{"compound": "InGaAlAs3", "space_group": "Cm", "method": "PBEsol+D3", "remark": "doubtful: it includes the strain energy of another functional's geometry", "formation energy [eV/atom]": -0.3}
{"compound": "HfWTi2O8", "space_group": "Pm", "method": "LAK", "remark": "doubtful: it includes the strain energy of another functional's geometry", "formation energy [eV/atom]": -3.1}
{"compound": "HfZrSnTe6", "space_group": "P3m1", "method": "r2SCAN+D3(BJ)", "formation energy [eV/atom]": -0.7}
{"compound": "BiSb3Se6", "system": "freestanding sheet", "method": "GGA-PBEsol", "remark": "doubtful: it includes the strain energy of another functional's geometry", "formation energy [eV/atom]": -0.3}
{"compound": "LaRh2InPb", "space_group": "I4mm", "method": "MACE-MPA-0 (machine-learned potential)", "formation energy [eV/atom]": -0.4}
{"compound": "vulcanite CuTe", "measured": "formation enthalpy -6 kcal/mol (298 K)", "method": "rVV10", "remark": "doubtful: it includes the strain energy of another functional's geometry", "formation energy [eV/atom]": 0.0}
{"compound": "ScInGa2O6", "space_group": "Cm", "method": "GGA-PBE", "remark": "doubtful: it includes the strain energy of another functional's geometry", "formation energy [eV/atom]": -2.1}
{"compound": "Hf2CN", "space_group": "Cm", "method": "PET-OMat-S (machine-learned potential)", "formation energy [eV/atom]": -1.5}
{"compound": "Gd3Pt3Ga8", "space_group": "Immm", "method": "PBE+U", "formation energy [eV/atom]": -0.7}
{"compound": "ZrTi3Se5Te3", "space_group": "P3m1", "method": "DFT-LDA", "remark": "doubtful: it includes the strain energy of another functional's geometry", "formation energy [eV/atom]": -1.0}
{"compound": "Al2AsSb", "space_group": "Cm", "system": "Cm order with 44% unlike pairs", "method": "MACE-MPA-0 (machine-learned potential)", "formation energy [eV/atom]": -0.3}
{"compound": "Pt5RuGe2Si", "space_group": "Pm", "method": "GGA-PBEsol", "remark": "doubtful: it includes the strain energy of another functional's geometry", "formation energy [eV/atom]": -0.4}
{"compound": "Li2GeWS6", "space_group": "R3", "method": "PET-MAD-S 1.6 (machine-learned potential)", "formation energy [eV/atom]": -0.7}
{"compound": "Pd2Au3In2Sb3", "space_group": "P2/m", "method": "GGA-PBEsol", "formation energy [eV/atom]": -0.1}
{"compound": "K2VF7", "space_group": "Pmmn", "method": "PBE+U", "formation energy [eV/atom]": -3.0}
{"compound": "AuAgSn2", "space_group": "P-6m2", "method": "PET-OMat-S (machine-learned potential)", "formation energy [eV/atom]": -0.1}
{"compound": "TiP-type ZrP", "method": "rSCAN", "remark": "doubtful: it includes the strain energy of another functional's geometry", "formation energy [eV/atom]": -1.6}
{"compound": "Hf3MoS8", "space_group": "P-3m1", "method": "rVV10", "formation energy [eV/atom]": -1.4}
{"compound": "Hf2TiN2", "space_group": "R3m", "method": "SevenNet-0 (machine-learned potential)", "formation energy [eV/atom]": -1.5}
{"compound": "SnGe", "space_group": "Imm2", "method": "DFT-LDA", "formation energy [eV/atom]": 0.0}
{"compound": "K5Cl3Br2", "space_group": "Immm", "method": "GGA-PBE", "remark": "doubtful: it includes the strain energy of another functional's geometry", "formation energy [eV/atom]": -1.9}
{"compound": "Ru2Ge3", "space_group": "I4/mmm", "method": "RPBE", "remark": "doubtful: it includes the strain energy of another functional's geometry", "formation energy [eV/atom]": 0.0}
{"compound": "AgBiOCl2", "space_group": "Cmcm", "method": "r2SCAN+rVV10", "remark": "doubtful: it includes the strain energy of another functional's geometry", "formation energy [eV/atom]": -1.0}
{"compound": "PtS2", "space_group": "P6_3mc", "measured": "PtS2 (trigonal, P-3m1): formation enthalpy -109 kJ/mol", "method": "SevenNet-0 (machine-learned potential)", "remark": "doubtful: it includes the strain energy of another functional's geometry", "formation energy [eV/atom]": -0.3}